Compound & Symmetry & System & Theory & Remark & Result \\
\hline
Au & - & Re–vacancy pair moving on the Au sublattice, path: the lowest for long-range travel & RPBE & the same calculation in PBEsol missed its lab check & volume of migration, defined as +∂E$_{m}$/∂p 5.8 Å³; lowest slope of migration energy vs. tensile biaxial strain in the (111) plane among hop orientations -36 meV/%; rate of change of the diffusion barrier with equibiaxial tensile strain in the (111) plane, highest value over orientations -15 meV/%; lowest (signed) strain coefficient of the migration energy among orientations, under uniaxial tension along [100] -63 meV/%; upper limit over orientations of the slope of hopping barrier versus tensile strain, uniaxial loading along [100] 27 meV/% \\
AlAs & - & B diffusing interstitially, path: the lowest for long-range travel, charge -1 & GGA-PBEsol & a rival form or path lies close; not checked against measurements & volume of migration, defined as +∂E$_{m}$/∂p -6.7 Å³; lowest slope of migration energy vs. tensile biaxial strain in the (001) plane among hop orientations -31 meV/%; rate of change of the diffusion barrier with equibiaxial tensile strain in the (001) plane, highest value over orientations 96 meV/%; lowest (signed) strain coefficient of the migration energy among orientations, under uniaxial tension along [110] -113 meV/%; upper limit over orientations of the slope of hopping barrier versus tensile strain, uniaxial loading along [110] 82 meV/% \\
ZnO & - & S–vacancy pair moving on the O sublattice, path: the lowest for long-range travel within one plane, charge +2 & HSE06 hybrid DFT & a rival form or path lies close; not checked against measurements & volume of migration, defined as +∂E$_{m}$/∂p -3.9 Å³; dE_m/dε for in-plane biaxial strain, (001) plane (ε > 0 in tension) 77 meV/%; lowest (signed) strain coefficient of the migration energy among orientations, under uniaxial tension along [100] -19 meV/%; upper limit over orientations of the slope of hopping barrier versus tensile strain, uniaxial loading along [100] 89 meV/% \\
theta-Al$_{2}$O$_{3}$ & - & Ni diffusing interstitially, path: the lowest for long-range travel along one line, charge +2 & HSE06 hybrid DFT & a rival form or path lies close; not checked against measurements & volume of migration, defined as +∂E$_{m}$/∂p 1.0 Å³ \\
C & Fd-3m & Ru migration by the interstitial mechanism, path: the lowest for long-range travel, charge 0 & r2SCAN meta-GGA & a change of spin could lower the barrier; a rival form or path lies close; this method missed its lab check & volume of migration, defined as +∂E$_{m}$/∂p 0.9 Å³; lowest slope of migration energy vs. tensile biaxial strain in the (001) plane among hop orientations -355 meV/%; rate of change of the diffusion barrier with equibiaxial tensile strain in the (001) plane, highest value over orientations 180 meV/%; lowest (signed) strain coefficient of the migration energy among orientations, under uniaxial tension along [110] -215 meV/%; upper limit over orientations of the slope of hopping barrier versus tensile strain, uniaxial loading along [110] 159 meV/% \\
rhombohedral perovskite LaAlO$_{3}$ & - & Ru diffusing interstitially, path: the lowest for long-range travel, charge +1 & HSE06 hybrid DFT & rough, as the host's stress is far from linear; a rival form or path lies close; an unconfirmed saddle; depends on the cell's size; not checked against measurements & volume of migration, defined as +∂E$_{m}$/∂p 4.8 Å³ \\
W & - & Ta–vacancy pair moving on the W sublattice, path: the lowest for long-range travel & r2SCAN meta-GGA & the same calculation in PBEsol missed its lab check & volume of migration, defined as +∂E$_{m}$/∂p 0.8 Å³; lowest slope of migration energy vs. tensile biaxial strain in the (110) plane among hop orientations -80 meV/%; rate of change of the diffusion barrier with equibiaxial tensile strain in the (110) plane, highest value over orientations 45 meV/%; lowest (signed) strain coefficient of the migration energy among orientations, under uniaxial tension along [100] -10 meV/%; upper limit over orientations of the slope of hopping barrier versus tensile strain, uniaxial loading along [100] -4 meV/% \\
MgO & Fm-3m & Au migration by the interstitial mechanism, path: the lowest for long-range travel, charge -1 & HSE06 hybrid DFT & a rival form or path lies close; not checked against measurements & volume of migration, defined as +∂E$_{m}$/∂p 1.3 Å³; lowest slope of migration energy vs. tensile biaxial strain in the (001) plane among hop orientations -306 meV/%; rate of change of the diffusion barrier with equibiaxial tensile strain in the (001) plane, highest value over orientations 152 meV/%; lowest (signed) strain coefficient of the migration energy among orientations, under uniaxial tension along [110] -189 meV/%; upper limit over orientations of the slope of hopping barrier versus tensile strain, uniaxial loading along [110] 78 meV/% \\
GaAs & - & Sb diffusing interstitially, path: the lowest for long-range travel, charge +1 & HSE06 hybrid DFT & a rival form or path lies close; the same calculation in r2SCAN missed its lab check & volume of migration, defined as +∂E$_{m}$/∂p -3.4 Å³; lowest slope of migration energy vs. tensile biaxial strain in the (001) plane among hop orientations 15 meV/%; rate of change of the diffusion barrier with equibiaxial tensile strain in the (001) plane, highest value over orientations 23 meV/%; lowest (signed) strain coefficient of the migration energy among orientations, under uniaxial tension along [110] -44 meV/%; upper limit over orientations of the slope of hopping barrier versus tensile strain, uniaxial loading along [110] 67 meV/% \\
InP & - & C diffusing interstitially, path: the lowest for long-range travel, charge 0 & r2SCAN meta-GGA & a change of spin could lower the barrier; this method missed its lab check & volume of migration, defined as +∂E$_{m}$/∂p -1.5 Å³; lowest slope of migration energy vs. tensile biaxial strain in the (001) plane among hop orientations -34 meV/%; rate of change of the diffusion barrier with equibiaxial tensile strain in the (001) plane, highest value over orientations 87 meV/%; lowest (signed) strain coefficient of the migration energy among orientations, under uniaxial tension along [110] -46 meV/%; upper limit over orientations of the slope of hopping barrier versus tensile strain, uniaxial loading along [110] 48 meV/% \\
HfSiO4 & I41/amd & As migration by the interstitial mechanism, path: the lowest for long-range travel, charge +3 & GGA-PBEsol & a rival form or path lies close; not checked against measurements & volume of migration, defined as +∂E$_{m}$/∂p -1.6 Å³; dE_m/dε for in-plane biaxial strain, (001) plane (ε > 0 in tension) 94 meV/%; lowest (signed) strain coefficient of the migration energy among orientations, under uniaxial tension along [100] 36 meV/%; upper limit over orientations of the slope of hopping barrier versus tensile strain, uniaxial loading along [100] 52 meV/% \\
ZrSiO4 & I41/amd & Ge migration by the interstitial mechanism, path: the lowest for long-range travel along one line, charge +4 & r2SCAN meta-GGA & depends on the cell's size; a rival form or path lies close; not checked against measurements & volume of migration, defined as +∂E$_{m}$/∂p -2.9 Å³; dE_m/dε for in-plane biaxial strain, (001) plane (ε > 0 in tension) 2 meV/%; lowest (signed) strain coefficient of the migration energy among orientations, under uniaxial tension along [100] -76 meV/%; upper limit over orientations of the slope of hopping barrier versus tensile strain, uniaxial loading along [100] 78 meV/% \\
BN & F-43m & P migration by the interstitial mechanism, path: the lowest for long-range travel, charge +1 & GGA-PBEsol & a rival form or path lies close; not checked against measurements & volume of migration, defined as +∂E$_{m}$/∂p 1.3 Å³; lowest slope of migration energy vs. tensile biaxial strain in the (001) plane among hop orientations -170 meV/%; rate of change of the diffusion barrier with equibiaxial tensile strain in the (001) plane, highest value over orientations 199 meV/%; lowest (signed) strain coefficient of the migration energy among orientations, under uniaxial tension along [110] -86 meV/%; upper limit over orientations of the slope of hopping barrier versus tensile strain, uniaxial loading along [110] 207 meV/% \\
α-quartz GeO2 & P3121 & Cl migration by the interstitial mechanism, path: the lowest for long-range travel along one line, charge -1 & HSE06 hybrid DFT & a rival form or path lies close; not checked against measurements & volume of migration, defined as +∂E$_{m}$/∂p 1.4 Å³; dE_m/dε for in-plane biaxial strain, (001) plane (ε > 0 in tension) -4 meV/%; lowest (signed) strain coefficient of the migration energy among orientations, under uniaxial tension along [100] -17 meV/%; upper limit over orientations of the slope of hopping barrier versus tensile strain, uniaxial loading along [100] 17 meV/% \\
sinoite (Si$_{2}$N$_{2}$O) & - & Ni diffusing interstitially, path: the lowest for long-range travel along one line, charge +1 & r2SCAN meta-GGA & a rival form or path lies close; not checked against measurements & volume of migration, defined as +∂E$_{m}$/∂p 4.5 Å³ \\
α-Co & - & Pd–vacancy pair moving on the Co sublattice, path: the lowest for long-range travel & RPBE & a rival form or path lies close; this method missed its lab check & volume of migration, defined as +∂E$_{m}$/∂p 1.8 Å³; dE_m/dε for in-plane biaxial strain, (001) plane (ε > 0 in tension) -22 meV/%; lowest (signed) strain coefficient of the migration energy among orientations, under uniaxial tension along [100] -41 meV/%; upper limit over orientations of the slope of hopping barrier versus tensile strain, uniaxial loading along [100] 48 meV/% \\